DFT results

F interstitial in amorphous Ga-Zn-O (Ga:Zn = 1:1), at a site where it rests at charge -1 as a fluoride ion, with F bonded to Zn at 1.97 Å, Zn at 2.08 Å, Zn at 2.25 Å, Fermi level at the conduction band minimum, against ½F2 by r²SCAN (remark: a learned potential made the glass; not checked against measurements; one site in one model) → E_f (q = -1) -3.16 eV
a-In-Ga-Zn-O (In:Ga:Zn = 3:1:2) containing an O_i defect, at a site where it rests at charge 0 as a peroxide ion, with O bonded to In at 2.12 Å, In at 2.20 Å, and O bonded to Zn at 2.03 Å, In at 2.19 Å, In at 2.27 Å, Fermi level at the conduction band minimum, against ½O2 by HISS (remark: a learned potential made the glass; not checked against measurements, and a related check on crystals missed; one site in one model) → E_f (q = 0) 0.87 eV, E_f (q = -2) -1.25 eV